Calculated properties

Q: What does TASK give for V_Ga near the interface of SiO2 with the (1-100) face of GaN (in the GaN, 0.6 Å away from interface 2, site bonded to 3 nitrogen and 1 oxygen atoms) (remark: one site in one model; a metastable level in HSE06; a nearby site is lower; a lower state of another sort isn't counted; not converged with the cell's size; the same calculation in HSE06 missed its lab check)?
A: The trap energy ET − EV for the -2/-3 transition, with respect to the GaN valence band is 2.21 eV.